compound, space group, theory, result
CoRh3, Imm2, r²SCAN, Co 3d partial density of states at the Fermi level per eV per Co atom 0.99; Rh 4d partial density of states at the Fermi level per eV per Rh atom 0.96
Ni2Sc6Sb, Immm, r²SCAN, Sc 3d partial density of states at the Fermi level per eV per Sc atom 0.80; Ni 3d partial density of states at the Fermi level per eV per Ni atom 0.32; Sb 5s partial density of states at the Fermi level per eV per Sb atom 0.022; Sb 5p partial density of states at the Fermi level per eV per Sb atom 0.16
Y2Co3P4, P-4m2, r²SCAN, Y 4d partial density of states at the Fermi level per eV per Y atom 0.32; Co 3d partial density of states at the Fermi level per eV per Co atom 0.55; P 3p partial density of states at the Fermi level per eV per P atom 0.17
MgSc2C, R-3m, r²SCAN, Sc 3d partial density of states at the Fermi level per eV per Sc atom 0.47; C 2p partial density of states at the Fermi level per eV per C atom 0.041
Co3CaGe2, P6/mmm, r²SCAN, Ca 3d partial density of states at the Fermi level per eV per Ca atom 0.18; Co 3d partial density of states at the Fermi level per eV per Co atom 0.59; Ge 4s partial density of states at the Fermi level per eV per Ge atom 0.021; Ge 4p partial density of states at the Fermi level per eV per Ge atom 0.15
In4Sr, C2/m, r²SCAN, Sr 4d partial density of states at the Fermi level per eV per Sr atom 0.21; In 5s partial density of states at the Fermi level per eV per In atom 0.061; In 5p partial density of states at the Fermi level per eV per In atom 0.27
Au7Cu5Sr, Imm2, r²SCAN, Sr 4d partial density of states at the Fermi level per eV per Sr atom 0.27; Cu 3d partial density of states at the Fermi level per eV per Cu atom 0.095; Au 5d partial density of states at the Fermi level per eV per Au atom 0.067
Pr7SiBr12, R-3, r2SCAN+rVV10, Pr 5d partial density of states at the Fermi level per eV per Pr atom 1.00; Si 3p partial density of states at the Fermi level per eV per Si atom 0.024; Br 4p partial density of states at the Fermi level per eV per Br atom 0.050